| Crystal | Space group | System | Theory | Remark | Result |
|---|---|---|---|---|---|
| chalcopyrite AGS | - | biaxially strained by -1.6% in the (110) plane | DFT-PBEsol | - | mh* (harmonic average over directions) 0.377 m_e; average in-plane stress (tensile positive) -1.829 GPa |
| Mg4ZnSeTe4 | Cm, no. 8 | - | hybrid DFT (HSE06) | doubtful | mh* (harmonic average over directions) 0.437 m_e |